alpha-quartz SiO2 in P3221, interstitial H next to interstitial H, charge -1, spin 1/2, about C2 symmetry, nucleus: O with 2 Si at 1.60 to 1.61 Å, 2.4 Å from the atom with the most spin, mean of 2 alike
functional: DD-PBE0 on HSE06 geometries
remark: this charge is never the stable one
isotropic ¹⁷O hyperfine constant A_iso: -10.2 MHz
anisotropic ¹⁷O hyperfine coupling constant b (A∥ = a + 2b): -1.41 MHz
CQ(¹⁷O): -5.68 MHz
local spin population from Voronoi analysis: 0.008 electrons

α-Al2O3 in R-3c, Cu on Al's site, charge 0, spin 1, about C3 symmetry, nucleus: O with 3 Al at 1.86 to 1.97 Å and 1 Cu at 2.00 Å, 2.0 Å from the atom with the most spin, mean of 3 alike
functional: DD-PBE0 on HSE06 geometries
isotropic ¹⁷O hyperfine constant A_iso: -25.9 MHz
anisotropic ¹⁷O hyperfine coupling constant b (A∥ = a + 2b): -13.2 MHz
CQ(¹⁷O): 2.88 MHz
local spin population from Voronoi analysis: 0.139 electrons

wurtzite ZnO, substitutional Al impurity at the Zn site paired with a missing Zn atom, charge 0, spin 1/2, about C1 symmetry, nucleus: O with 3 Zn at 2.00 to 2.01 Å, with the most spin
functional: r2SCAN on HSE06 geometries
remark: in a test radical the isotropic part was over 25% off the all-electron value
isotropic ¹⁷O hyperfine constant A_iso: -68.3 MHz
anisotropic ¹⁷O hyperfine coupling constant b (A∥ = a + 2b): -82.4 MHz

cubic In₂O₃, substitutional Zn impurity at the In site, charge 0, spin 1/2, on the In site with 6 O at a mean 2.19 Å, about C2 symmetry, nucleus: O with 4 In at 2.18 to 2.26 Å, 2.92 Å from the atom with the most spin, mean of 2 alike
functional: hybrid DFT (HSE06)
remark: a lower, rearranged state exists
isotropic ¹⁷O hyperfine constant A_iso: -0.89 MHz
anisotropic ¹⁷O hyperfine coupling constant b (A∥ = a + 2b): -4.69 MHz
CQ(¹⁷O): 2.14 MHz
nuclear quadrupole coupling asymmetry η: 0.78
local spin population from Voronoi analysis: 0.025 electrons
PAW-sphere p spin population of the atom: 0.024 electrons

HfSiO4 in I41/amd, vacancy of Si, charge -3, spin 1/2, about Cs symmetry, nucleus: O with 2 Hf at 1.91 to 1.97 Å, 2.6 Å from the atom with the most spin
functional: r2SCAN on HSE06 geometries
remark: this charge is never the stable one; in a test radical the isotropic part was over 25% off the all-electron value
isotropic ¹⁷O hyperfine constant A_iso: -7.88 MHz
anisotropic ¹⁷O hyperfine coupling constant b (A∥ = a + 2b): -3.87 MHz

rutile (TiO₂), substitutional Ga impurity at the Ti site, charge +1, spin 1, about Cs symmetry, nucleus: O with 1 Ga at 2.02 Å and 2 Ti at 2.12 to 2.13 Å, with the most spin, mean of 2 alike
functional: PBEsol on HSE06 geometries
isotropic ¹⁷O hyperfine constant A_iso: -11.1 MHz
anisotropic ¹⁷O hyperfine coupling constant b (A∥ = a + 2b): -43.8 MHz
CQ(¹⁷O): -7.73 MHz
local spin population from Voronoi analysis: 0.600 electrons

InGaZnO4 in P2/m, F on O's site next to interstitial F, Ga and Zn ordered in rows, charge +2, spin 1, on the O site with 2 Ga and 2 Zn at a mean 1.99 Å, about C1 symmetry, nucleus: O with 1 Ga at 1.82 Å and 2 Zn at 2.10 to 2.13 Å, 5.79 Å from the atom with the most spin
functional: hybrid DFT (HSE06)
remark: the defect's images may have set the spin's place
isotropic ¹⁷O hyperfine constant A_iso: -24.3 MHz
anisotropic ¹⁷O hyperfine coupling constant b (A∥ = a + 2b): -39.6 MHz
CQ(¹⁷O): -7.22 MHz
nuclear quadrupole coupling asymmetry η: 0.42
local spin population from Voronoi analysis: 0.490 electrons
s-orbital spin population in the atom's PAW sphere: 0.010 electrons

monoclinic Ga₂O₃, substitutional Cu impurity at the Ga site, charge -1, spin 1/2, on the Ga site with 6 O at a mean 2.00 Å, about C1 symmetry, nucleus: O with 2 Ga at 1.82 Å and 1 Cu at 1.95 Å, 1.95 Å from the atom with the most spin
functional: PBEsol on HSE06 geometries
isotropic ¹⁷O hyperfine constant A_iso: -67.8 MHz
anisotropic ¹⁷O hyperfine coupling constant b (A∥ = a + 2b): -11.6 MHz
CQ(¹⁷O): 7.11 MHz
local spin population from Voronoi analysis: 0.074 electrons

tetragonal GeO₂, missing O atom, charge +1, spin 1/2, about C2v symmetry, nucleus: O with 3 Ge at 1.86 to 1.95 Å, 1.86 Å from the atom with the most spin
functional: PBEsol on HSE06 geometries
remark: this charge is never the stable one
isotropic ¹⁷O hyperfine constant A_iso: -133 MHz
anisotropic ¹⁷O hyperfine coupling constant b (A∥ = a + 2b): -12.9 MHz
CQ(¹⁷O): 8.89 MHz
local spin population from Voronoi analysis: 0.093 electrons

monoclinic ZrO₂ in P2₁/c, substitutional N impurity at the O site paired with a missing O atom, charge 0, spin 1/2, on the O site with 4 Zr at a mean 2.21 Å and the O site with 3 Zr at a mean 2.09 Å, about C1 symmetry, nucleus: O with 4 Zr at 2.17 to 2.29 Å, 6.12 Å from the atom with the most spin
functional: r2SCAN on HSE06 geometries
remark: in a test radical the isotropic part was over 25% off the all-electron value
isotropic ¹⁷O hyperfine constant A_iso: -9.82 MHz
anisotropic ¹⁷O hyperfine coupling constant b (A∥ = a + 2b): -1.08 MHz

MgO in Fm-3m, vacancy of Mg next to a vacancy of O, charge -1, spin 1/2, about C4v symmetry, nucleus: O with 6 Mg at 2.09 to 2.11 Å, 6.33 Å from the atom with the most spin, mean of 4 alike
functional: hybrid DFT (HSE06)
isotropic ¹⁷O hyperfine constant A_iso: -1.29 MHz
anisotropic ¹⁷O hyperfine coupling constant b (A∥ = a + 2b): -0.12 MHz
CQ(¹⁷O): 0.10 MHz
local spin population from Voronoi analysis: 0.001 electrons

monoclinic HfO₂, interstitial Fe atom, charge +1, spin 3/2, about Ci symmetry, nucleus: O with 1 Fe at 2.01 Å and 3 Hf at 2.09 to 2.18 Å, 2.01 Å from the atom with the most spin, mean of 2 alike
functional: PBEsol on HSE06 geometries
isotropic ¹⁷O hyperfine constant A_iso: -9.26 MHz
anisotropic ¹⁷O hyperfine coupling constant b (A∥ = a + 2b): -2.01 MHz
local spin population from Voronoi analysis: 0.060 electrons

HfZrO4 in Pc, Ti on Hf's site, polar orthorhombic phase, Hf and Zr in alternate (001) planes, charge -2, spin 1, about C1 symmetry, nucleus: O with 2 Zr at 2.09 to 2.21 Å, 1 Hf at 2.13 Å and 1 Ti at 2.26 Å, 2.26 Å from the atom with the most spin
functional: r2SCAN on HSE06 geometries
remark: in a test radical the isotropic part was over 25% off the all-electron value
isotropic ¹⁷O hyperfine constant A_iso: -0.94 MHz
anisotropic ¹⁷O hyperfine coupling constant b (A∥ = a + 2b): -1.00 MHz

4H-SiC, interstitial O atom paired with an interstitial O atom, 4H polytype, charge -1, spin 1/2, about C1 symmetry, nucleus: O with 3 Si at 1.75 to 1.91 Å, part of the defect, 2.1 Å from the atom with the most spin
functional: r2SCAN on HSE06 geometries
remark: this charge is never the stable one; in a test radical the isotropic part was over 25% off the all-electron value
isotropic ¹⁷O hyperfine constant A_iso: -65.0 MHz
anisotropic ¹⁷O hyperfine coupling constant b (A∥ = a + 2b): -48.6 MHz

bixbyite Y₂O₃, substitutional N impurity at the O site, charge +3, spin 1, about C1 symmetry, nucleus: O with 4 Y at 2.28 to 2.31 Å, 2.88 Å from the atom with the most spin
functional: PBEsol on HSE06 geometries
remark: this charge is never the stable one
isotropic ¹⁷O hyperfine constant A_iso: -2.03 MHz
anisotropic ¹⁷O hyperfine coupling constant b (A∥ = a + 2b): -3.74 MHz
CQ(¹⁷O): 1.13 MHz
local spin population from Voronoi analysis: 0.045 electrons